DFT results

Ir$_2$Sc$_2$Ba$_3$O$_{12}$ (#224); DFT (r2SCAN); volume: 14 A^3/atom
HgCuPu (#194); DFT (r2SCAN); largest atomic magnetic moment: 5.15 Bohr magnetons; volume magnetization μ$_{0M}$: 0.00 T; Fermi-level spin polarization magnitude: 0.00 %; energy of the lowest non-ferromagnetic order relative to the ferromagnetic state: -25 meV per magnetic atom
TiAlSe$_3$ (#160); r2SCAN+rVV10; crystallographic density D$_x$: 4.56 g cm⁻³; energy above the convex hull of competing phases: 55 meV/atom; cohesive energy per atom: 4.48 eV atom⁻¹; density of states at the Fermi level: 0.24 per eV per atom
AlRu$_{34}$O$_2$ (#164); DFT (r2SCAN); bulk modulus: 331 GPa
InMg$_3$N$_3$ (#10); DFT (r2SCAN); ΔE$_f$: -0.6 eV atom⁻¹
1T-HfTe$_2$; r2SCAN+rVV10; bulk modulus: 27 GPa
In$_2$BeGeSb$_4$ (#82); DFT (r2SCAN); modulus of rigidity: 30 GPa; Young's modulus E: 75 GPa
Sn$_4$Ni$_3$Fe (#164); DFT (r2SCAN); total magnetic moment per atom: 0.0 μ_B/atom
GaCo$_3$Sc$_3$Ge$_2$(20-21) surface (#189); DFT (r2SCAN); γ$_{surf}$: 1.7 J/m^2
Cr$_6$Ti$_5$MgGe$_6$ (#38); DFT (r2SCAN); ΔE$_f$: -0.4 eV atom⁻¹
NaCdInBi2 (P2/m), start: HSE06; G0W0 from HSE06 with spin-orbit coupling; class margin from G₀W₀ quasiparticle energies: 0.65 eV; E$_{inv}$ (G0W0, negative for inverted bands): -0.97 eV; lasting inversion energy E$_{inv}$ at the G_0W_0 level: -0.65 eV
In2WN4 (Imma); DFT (r2SCAN); volume: 13 A^3/atom
fluorite CdF$_2$(111) surface (#225); DFT (r2SCAN); VBM depth below vacuum: 8.6 eV; vs experiment: CdF2 (Fm-3m): ionisation energy 11.7 eV (photoemission threshold, Ar-sputtered and annealed surface, UPS)
UBi$_2$O$_6$(21-1) surface (#14); DFT (r2SCAN); γ$_{surf}$: 0.7 J/m^2
AlTaFe$_2$ (#156); DFT (r2SCAN); crystallographic density D$_x$: 9.86 g cm⁻³; energy above the convex hull of competing phases: 57 meV/atom; cohesive energy per atom: 5.45 eV atom⁻¹; density of states at the Fermi level: 0.54 per eV per atom
Ag2InGe (Cmcm), no spin; DFT (r2SCAN); ΔE$_f$: 0.0 eV atom⁻¹